DFT results

WSi2C3 (Imm2), (100) slab, 9.1 Å film | optB88-vdW | work function 5.0 eV
BaSrGeSe4 (P21/m), substitutional bismuth on the germanium site (Bi_Ge), 1 in 4 | PBEsol | energy of substitution 1.7 eV
Ca4Cu3Al (Pmm2), neutral vacant aluminum site (Va_Al), 32-atom cell | HSE06 | DOS near EF (about ±0.4 eV) 0.539 states/eV per atom
CsRb2Ag3As2 (R-3m) | r2SCAN | elastic stiffness coefficient c44 13.44 GPa | Poisson's ratio νH in the Hill approximation 0.295 | longitudinal acoustic velocity (polycrystalline average) 2.710 km/s | shear sound speed (polycrystalline) 1.460 km/s | elastic-constant Debye temperature TD 154.7 K
Ti2CSn (C2/m) | HSE06 | theoretical VBM–CBM gap 0.0 eV
ScNb2Si2 (P4/mbm), neutral vacant silicon site (Va_Si), 30-atom cell, from the pure elements | PBEsol | formation energy 3.9 eV
ZrSn2Se6 (R-3) | rVV10 (remark: doubtful: it relaxed to a cell whose proportions differ from the given one's by over 8%) | bulk modulus 34 GPa
Ni3AuSb8 (R-3), neutral nickel on the antimony site (Ni_Sb) (next to 3 Ni and 1 Sb), 48-atom cell, from the pure elements | PBEsol | formation energy 2.4 eV
Y5Ir3 (P63/mcm), substitutional lutetium on the yttrium site (Lu_Y) (14-fold site), 1 in 20 | r2SCAN | a-axis length 8.301 Å | c 6.242 Å | ⟨dNN⟩ (dopant site, 14-fold coordination) 3.199 Å | volume change per atom -0.406 %
In5Al2As7 (I-4m2), Hg substituting for In (site 1 of 3), 1 in 10 | HSE06 (remark: doubtful: it includes the strain energy of another functional's geometry) | energy of substitution 1.5 eV
zeta′-Au5Sn, substitutional nickel on the tin site (Ni_Sn), 1 in 4 | LDA | DOS near EF (about ±0.4 eV) 0.418 states/eV per atom
BaMgBiF (P4/nmm), (100) slab, 7.0 Å film | r²SCAN+D3(BJ)-ATM | conduction band minimum below the vacuum level 2.6 eV
Sc8C3O (R-3m), substitutional tantalum on the scandium site (Ta_Sc) (next to 3 C), 1 in 16 | r2SCAN | DOS near EF (about ±0.4 eV) 0.598 states/eV per atom
Ta3In (P4/mmm), (110) slab, 4.8 Å film | SG4 | work function 4.7 eV
TiRh3In2 (P4/mmm) | r2SCAN | a-axis length 3.096 Å | c 10.03 Å
In3Al2P5 (Cm), (010) slab, 6.1 Å film | PBEsol | valence band maximum below the vacuum level 5.5 eV
Ni3Ag3Sn2 (R-3m), (11-20) slab, 4.3 Å film | r2SCAN | DOS near EF (about ±0.2 eV) 0.571 states/eV per atom
In7GaSe8, neutral In vacancy (site 3 of 3) in a sheet, 32-atom cell | PBEsol (remark: doubtful) | work function 5.7 eV
calcium nitride fluoride (Fd-3m), (001) slab, 9.9 Å film | r²SCAN+D3(BJ) | E_surf 0.9 J m⁻²
Ni2AuZn (I-4m2), (100) slab, 7.5 Å film | SevenNet-l3i5 (machine-learned potential) | E_surf 1.6 J m⁻²
La3Bi2Te (Immm), neutral H interstitial, 30-atom cell, from the pure elements | PET-OMAD-S (machine-learned potential) | formation energy -0.8 eV
Au2ZnAl2 (Pmmn), (100) slab, 10.7 Å film | r²SCAN+rVV10+SOC | DOS near EF (about ±0.2 eV) 0.292 states/eV per atom
NbRhP (Pnma), neutral vacant niobium site (Va_Nb), 24-atom cell | PBEsol | DOS near EF (about ±0.4 eV) 0.515 states/eV per atom
YRh2PdGa4 (R-3m) | WC | DOS near EF (about ±0.2 eV) 0.447 states/eV per atom